crystal & symmetry & method & remark & net spin moment [Bohr magnetons per atom] \\
\hline
HfZr3Re6Zn2 & P3m1 & DFT (r2SCAN) & the magnetic order is undecided & 0.0 \\
La2GaSi & P21/m & DFT (r2SCAN) & the magnetic order is undecided & 0.0 \\
CrRuSbO7 & Cc & r2SCAN+U+rVV10 & - & 0.2 \\
NiAl2TiO6 & R3 & DFT (r2SCAN) & the magnetic order is undecided & 0.2 \\
MoAgSi2 & P4/nmm & DFT (r2SCAN) & - & 0.0 \\
Mg3Rh2Sb4 & R-3m & r2SCAN+rVV10 & - & 0.0 \\
InBi & P42/mnm & r2SCAN+rVV10 & - & 0.0 \\
Ti2V3N5 & C2/m & DFT (r2SCAN) & - & 0.0 \\
MoAu3P2 & Cmc21 & r2SCAN+rVV10 & - & 0.0 \\
SrCoPd & P-3m1 & DFT (r2SCAN) & the magnetic order is undecided & 0.6 \\
U2IrZn3 & R-3m & DFT (r2SCAN) & - & 0.0 \\
Sc3HfH8 & I4/mmm & DFT (r2SCAN) & - & 0.0 \\
Ti3Mn3SnGe2 & P-62m & DFT (r2SCAN) & - & 0.9 \\
Sr2TiVN4 & P4mm & DFT (r2SCAN) & - & 0.0 \\
RuPoBr6 & R3 & r2SCAN+rVV10 & - & 0.0 \\
YRu3Te3O18 & R32 & DFT (r2SCAN) & the magnetic order is undecided & 0.1 \\